Calculated properties

crystal, symmetry, case, functional, result
Ag1 Cu1 In2 Ni2, Amm2, -, PBEsol, mean density of states in a window of roughly ±0.4 eV centred on EF 0.438 states/eV per atom
Al5 Co2 Cu5, P3m1, "platinum on the cobalt site (Pt_Co) (next to 6 Al and 6 Co), 25% Pt", mBEEF, mean density of states in a window of roughly ±0.4 eV centred on EF 0.371 states/eV per atom; spin polarization near the Fermi level -10.63 %; net spin magnetic moment per cell 3.61 μB; maximum atom-resolved spin moment 1.449 μB
C1 Ge5 Si6, Pm, "arsenic on the germanium site (As_Ge) (site 2 of 5), 1 in 20", GFN1-xTB (tight binding), mean density of states in a window of roughly ±0.4 eV centred on EF 0.098 states/eV per atom
CaRh2GaSi, I4mm, "Al substituting for Ga, 1 in 5", HSE06, mean density of states in a window of roughly ±0.4 eV centred on EF 0.315 states/eV per atom